Calculated properties

W3MoGeSi7 in Cm, no. 8 by SevenNet-l3i5 (machine-learned potential) -> Hill-averaged shear modulus G_H 94.82 GPa, Young's modulus (Voigt–Reuss–Hill average) 247.7 GPa, Poisson's ratio (Voigt–Reuss–Hill average) 0.306, longitudinal wave velocity of the polycrystalline aggregate 6.102 km s⁻¹, v_t (polycrystal) 3.227 km s⁻¹, Debye temperature (elastic) 446.3 K